First-principles data

Compound, Symmetry, Case, Method, Remark, Result
La3Y2Se6, C2/m, "Te_Se (next to 3 Y), 1 of 18 replaced", r²SCAN+D3(BJ), -, density of states within about 0.4 eV of the Fermi level 0.333 states/eV per atom
NbTa3C2, C2/m, -, PBEsol, -, density of states within about 0.4 eV of the Fermi level 0.328 states/eV per atom
SrRhAuGa2, Cmme, "Co_Rh, 1 of 6 replaced", HSE06, -, density of states within about 0.4 eV of the Fermi level 0.326 states/eV per atom
SrCaNi4Sn2, P-6m2, -, BEEF-vdW, -, density of states within about 0.4 eV of the Fermi level 0.658 states/eV per atom
Ag2SnSb, P21/m, "V_Sn×, 32-atom supercell", r²SCAN+SOC, -, density of states within about 0.4 eV of the Fermi level 0.355 states/eV per atom
V2Ru, P-3m1, "Va_V× (next to 8 V), 36-atom supercell", HSE03, "doubtful: the average over energy may be far from the value at the Fermi level itself, and can even change the other way", density of states within about 0.4 eV of the Fermi level 0.514 states/eV per atom
Ti2WCo, Cmmm, -, LDA, -, density of states within about 0.4 eV of the Fermi level 0.933 states/eV per atom; largest spin moment on one atom 0.000 μB
Fe3Pt2Pd2Ni3, P4mm, "Ag_Pt (next to 8 Ni and 4 Pt), dopant: Ag, 12.5%", PBEsol, -, density of states within about 0.4 eV of the Fermi level 1.043 states/eV per atom; spin polarisation near the Fermi level -46.10 %; net spin moment of the cell 46.14 μB; largest spin moment on one atom 2.972 μB
Au4AgGa, P2/m, -, HSE06, -, density of states within about 0.4 eV of the Fermi level 0.245 states/eV per atom
Fe4PdPtB4, P4/m, -, HSE06, -, density of states within about 0.4 eV of the Fermi level 0.348 states/eV per atom; spin polarisation near the Fermi level -32.86 %; largest spin moment on one atom 3.231 μB
Cu3AgAu4O8, Pm, -, LDA, -, density of states within about 0.4 eV of the Fermi level 0.434 states/eV per atom
Ti2PdZn, F-43m, "Ga_Zn, 1 of 8 replaced", SOGGA, -, density of states within about 0.4 eV of the Fermi level 0.863 states/eV per atom; spin polarisation near the Fermi level 72.00 %; net spin moment of the cell 17.1 μB; largest spin moment on one atom 1.081 μB
NbIr2Rh, P4/mmm, "neutral C interstitial, 32-atom cell", HSE06, -, density of states within about 0.4 eV of the Fermi level 0.342 states/eV per atom
Hf3Zr9Mo3C14F, Cm, -, r²SCAN+SOC, -, density of states within about 0.4 eV of the Fermi level 0.257 states/eV per atom
SrLaAs2O8, I-4, -, mBEEF, -, density of states within about 0.4 eV of the Fermi level 0.780 states/eV per atom
palladium silicide, P31m, "As_Si (site 2 of 2), 1 of 9 replaced", vdW-DF-C09, -, density of states within about 0.4 eV of the Fermi level 0.204 states/eV per atom